Compound	Space group	System	Theory	Result
CaCoGa4	Cmcm	Ge substituting for Ga (4-fold site), 12.5% Ge	HSE12s	near-Fermi-level density of states (DOS, window half-width ≈ 0.4 eV) 0.334 states/eV per atom
rhombohedral La2Nb25C27	R-3m, rhombohedral	dopants far apart	hybrid DFT (HSE06)	near-Fermi-level density of states (DOS, window half-width ≈ 0.4 eV) 0.287 states/eV per atom
cubic TiMnCoSn	F-43m, cubic	Fe dopant on a Mn site, 1 out of 8	DFT (PBEsol)	near-Fermi-level density of states (DOS, window half-width ≈ 0.4 eV) 0.622 states/eV per atom; spin polarisation in the vicinity of the Fermi level 8.85 %; total magnetic moment per cell 0.985 Bohr magnetons; maximum local spin moment 0.872 Bohr magnetons
tetragonal Fe3Ni	I4/mmm, tetragonal	Au dopant on a Fe site (site 1 of 2), 1 out of 27	SOGGA	near-Fermi-level density of states (DOS, window half-width ≈ 0.4 eV) 1.197 states/eV per atom; spin polarisation in the vicinity of the Fermi level -21.96 %; total magnetic moment per cell 69.41 Bohr magnetons; maximum local spin moment 2.496 Bohr magnetons
orthorhombic In2Al2NAs3	Amm2, orthorhombic	neutral In vacancy defect (next to 2 As and 2 N), simulation box of 32 atoms	r2SCAN+D3(BJ)	near-Fermi-level density of states (DOS, window half-width ≈ 0.4 eV) 0.320 states/eV per atom
trigonal Ta6CoSn2	P31m, trigonal	Pb dopant on a Sn site, 1 out of 6	rev-vdW-DF2	near-Fermi-level density of states (DOS, window half-width ≈ 0.4 eV) 0.660 states/eV per atom
tetragonal Hf4FeIr3	I4/mmm, tetragonal	neutral Ir vacancy defect (8-fold site), simulation box of 32 atoms	DFT (PBEsol)	near-Fermi-level density of states (DOS, window half-width ≈ 0.4 eV) 0.698 states/eV per atom; spin polarisation in the vicinity of the Fermi level 12.39 %; maximum local spin moment 1.470 Bohr magnetons
In6N2P3Sb	Pm	neutral N vacancy (site 1 of 2), 24-atom cell	hybrid DFT (HSE06)	near-Fermi-level density of states (DOS, window half-width ≈ 0.4 eV) 0.110 states/eV per atom
rhombohedral YRh4Ga2Al	R-3m, rhombohedral	-	HSEsol	near-Fermi-level density of states (DOS, window half-width ≈ 0.4 eV) 0.204 states/eV per atom
orthorhombic La3Zn2Sn2	Immm, orthorhombic	neutral Sn vacancy defect, simulation box of 35 atoms	hybrid DFT (HSE06)	near-Fermi-level density of states (DOS, window half-width ≈ 0.4 eV) 0.719 states/eV per atom
tetragonal Pt3Cu2Al10	I4/mmm, tetragonal	Co dopant on a Cu site, 1 out of 4	DFT (PBEsol)	near-Fermi-level density of states (DOS, window half-width ≈ 0.4 eV) 0.401 states/eV per atom
hexagonal Sc10In3Te3	P-62m, hexagonal	Sn dopant on an In site, 1 out of 6	DFT (r2SCAN)	near-Fermi-level density of states (DOS, window half-width ≈ 0.4 eV) 0.778 states/eV per atom
Mg3Cu8Zn	Cm	neutral Cu vacancy (site 2 of 6), 36-atom cell	DFT (r2SCAN)	near-Fermi-level density of states (DOS, window half-width ≈ 0.4 eV) 0.342 states/eV per atom
HfSnSe2Te2	P-3m1	neutral Te-on-Sn antisite, 24-atom cell	rev-vdW-DF2	near-Fermi-level density of states (DOS, window half-width ≈ 0.4 eV) 0.183 states/eV per atom
cubic Cu3SbSe4	P-43m, cubic	I dopant on a Se site, 1 out of 16	hybrid DFT (HSE06)	near-Fermi-level density of states (DOS, window half-width ≈ 0.4 eV) 0.176 states/eV per atom
orthorhombic K3Cu2O4	Cmcm, orthorhombic	neutral H interstitial, simulation box of 36 atoms	DFT (PBEsol)	near-Fermi-level density of states (DOS, window half-width ≈ 0.4 eV) 0.292 states/eV per atom; spin polarisation in the vicinity of the Fermi level 36.95 %; total magnetic moment per cell 2.951 Bohr magnetons; maximum local spin moment 0.311 Bohr magnetons